First-principles data

| Crystal | Symmetry | Case | Theory | Remark | Result |
|---|---|---|---|---|---|
| WV2B6 | P6/mmm | neutral W antisite on the vanadium site, 27-atom simulation cell | OFR2 | - | density of states within about 0.4 eV of the Fermi level 0.455 states/eV per atom |
| Sn3Si4 | C2/m | neutral Sn interstitial, 42-atom cell | r2SCAN+SOC | doubtful: the cell, or its vacuum, may be too small for this result | density of states within about 0.4 eV of the Fermi level 0.129 states/eV per atom |
| θ-TaN | P-6m2 | substitutional Na on the Ta site, 1 in every 18 substituted | r2SCAN+SOC | - | density of states within about 0.4 eV of the Fermi level 0.204 states/eV per atom |
| Nb2Zr4HfN7 | Cm | - | DFT (PBEsol) | - | density of states within about 0.4 eV of the Fermi level 0.341 states/eV per atom |
| TiIr2RhAl4 | R-3m | Ga substituting for Al (8-fold site), 1 in 16 | r2SCAN+D3(BJ) | not the ground state | density of states within about 0.4 eV of the Fermi level 0.442 states/eV per atom; spin polarisation near the Fermi level 57.15 %; net spin moment of the cell 7.155 μB; largest spin moment on one atom 1.170 μB |
| TaMnPd6 | P4/mmm | Nb substituting for Ta, 1 in 4 | DFT (PBEsol) | - | density of states within about 0.4 eV of the Fermi level 0.434 states/eV per atom; spin polarisation near the Fermi level 24.75 %; net spin moment of the cell 18.07 μB; largest spin moment on one atom 4.061 μB |
| SrCa2YSe4 | P2/m | - | MS-B86bl | - | density of states within about 0.4 eV of the Fermi level 0.269 states/eV per atom |
| Ir4Fe | C2/m | - | DFT (LDA) | - | density of states within about 0.4 eV of the Fermi level 1.008 states/eV per atom; largest spin moment on one atom 2.393 μB |
| InAgAuCa | F-43m | neutral vacant Ca site, 32-atom simulation cell | DFT (r2SCAN) | - | density of states within about 0.4 eV of the Fermi level 0.384 states/eV per atom |
| PdPtZr6 | Pm-3 | neutral vacant Pt site, 32-atom simulation cell | DFT (r2SCAN) | - | density of states within about 0.4 eV of the Fermi level 1.102 states/eV per atom |
| Hf2Ti4In3 | C2/m | neutral O interstitial, 27-atom cell | MS1 | - | density of states within about 0.4 eV of the Fermi level 0.826 states/eV per atom |
| Zr3Ir2NiZn2Ga | Cm | neutral Ga-on-Ir antisite, 27-atom cell | vdW-DF-C09 | - | density of states within about 0.4 eV of the Fermi level 0.577 states/eV per atom |
| Mg4Ta3TiN8 | R-3m | neutral Ta vacancy, 32-atom cell | r2SCAN+SOC | - | density of states within about 0.4 eV of the Fermi level 0.181 states/eV per atom |
| SrFe2NAs | Cmcm | - | DFT (PBEsol) | - | density of states within about 0.4 eV of the Fermi level 0.740 states/eV per atom |
| Ag2Pd5 | C2/c | substitutional Pb on the Ag site, 25% Pb-doped | HSEsol | - | density of states within about 0.4 eV of the Fermi level 0.575 states/eV per atom |
| Zn3Co2Hf3 | P31m | substitutional Fe on the Co site, 1 in every 6 substituted | r2SCAN+rVV10 | - | density of states within about 0.4 eV of the Fermi level 0.646 states/eV per atom |